Simulation summary

1. Nb2N3 (P-4m2): r²SCAN optical transmission window width above the lowest-energy plasmon 0.07 eV, photon-energy span of the hyperbolic band 0.50 eV, C* 3, L* 69, color coordinate a* -2, CIELAB yellow-blue coordinate b* 2
2. LiPd2Al4 (R-3m): r²SCAN optical transmission window width above the lowest-energy plasmon 0.00 eV, photon-energy span of the hyperbolic band 0.00 eV, C* 39, L* 78, color coordinate a* 27, CIELAB yellow-blue coordinate b* 28
3. ordered Zr₀.₅Ti₀.₅N (Fd3̄m, cubic): r²SCAN optical transmission window width above the lowest-energy plasmon 0.00 eV, photon-energy span of the hyperbolic band 0.00 eV, C* 32, L* 91, color coordinate a* -5, CIELAB yellow-blue coordinate b* 32
4. NaSnSe₂ (R3̄m, rhombohedral): r²SCAN+rVV10 optical transmission window width above the lowest-energy plasmon 0.50 eV, photon-energy span of the hyperbolic band 0.25 eV, C* 6, L* 61, color coordinate a* 0.00, CIELAB yellow-blue coordinate b* -6
5. HgI₄ (P4̄m2, tetragonal): r²SCAN+rVV10 optical transmission window width above the lowest-energy plasmon 0.02 eV, photon-energy span of the hyperbolic band 1.88 eV, C* 43, L* 63, color coordinate a* 31, CIELAB yellow-blue coordinate b* 29
6. RbScI₃ (P6₃/mmc, hexagonal): r²SCAN+rVV10 optical transmission window width above the lowest-energy plasmon 2.63 eV, photon-energy span of the hyperbolic band 0.64 eV, C* 6, L* 38, color coordinate a* -1, CIELAB yellow-blue coordinate b* -6
7. LiCuS₄ (Pna2₁, orthorhombic): r²SCAN optical transmission window width above the lowest-energy plasmon 0.00 eV, photon-energy span of the hyperbolic band 0.00 eV, C* 24, L* 41, color coordinate a* 24, CIELAB yellow-blue coordinate b* -2
8. NaOsO₂Cl₂ (Amm2, orthorhombic): r²SCAN optical transmission window width above the lowest-energy plasmon 0.50 eV, photon-energy span of the hyperbolic band 2.31 eV, C* 58, L* 82, color coordinate a* -14, CIELAB yellow-blue coordinate b* 56
9. NaSrNiGe (Cmcm): r²SCAN optical transmission window width above the lowest-energy plasmon 0.00 eV, photon-energy span of the hyperbolic band 0.00 eV, C* 14, L* 78, color coordinate a* -2, CIELAB yellow-blue coordinate b* 13
10. AcBiTe (P4/nmm, tetragonal): r²SCAN optical transmission window width above the lowest-energy plasmon 0.00 eV, photon-energy span of the hyperbolic band 1.56 eV, C* 18, L* 54, color coordinate a* 15, CIELAB yellow-blue coordinate b* -9
11. Lu₃B₂N₃ (Cmmm, orthorhombic): r²SCAN optical transmission window width above the lowest-energy plasmon 0.00 eV, photon-energy span of the hyperbolic band 0.83 eV, C* 12, L* 52, color coordinate a* -1, CIELAB yellow-blue coordinate b* -12
12. KC8 (R3m): r²SCAN+rVV10 optical transmission window width above the lowest-energy plasmon 1.00 eV, photon-energy span of the hyperbolic band 0.96 eV, C* 81, L* 70, color coordinate a* 8, CIELAB yellow-blue coordinate b* 80